DFT results

1. rhombohedral Ga$_{5}$N$_{4}$ in R$\bar{3}$m: r2SCAN density of states within about 0.2 eV of the Fermi level 0.047 states/eV per atom
2. orthorhombic Cu$_{2}$Ir in Cmcm: vdW-DF3-opt1 density of states within about 0.2 eV of the Fermi level 0.885 states/eV per atom